4H-SiC (P63mc), Mg on Si's site next to interstitial C, 4H polytype, charge +1, spin 1/2, on the quasi-cubic site of Si, about Cs symmetry, nucleus: C with 4 Si at 1.87 to 1.90 Å, 4.27 Å from the atom with the most spin, mean of 2 alike | DD-PBE0 on HSE06 geometries | ¹³C Fermi contact term a: 11.2 MHz | axial component b of the carbon-13 hyperfine tensor (A∥ = a + 2b): 1.76 MHz | net spin within the atom's Voronoi cell: 0.016 electrons
diamond (C), Au at a substitutional site, charge -1, spin 1, about C3v symmetry, nucleus: C with 3 C at 1.47 to 1.50 Å and 1 Au at 1.91 Å, 1.91 Å from the atom with the most spin, mean of 3 alike | HSE06 | ¹³C Fermi contact term a: 24.2 MHz | axial component b of the carbon-13 hyperfine tensor (A∥ = a + 2b): 19.3 MHz | net spin within the atom's Voronoi cell: 0.315 electrons | integrated s spin density inside the atomic PAW sphere: 0.014 electrons | p-orbital spin population in the atom's PAW sphere: 0.209 electrons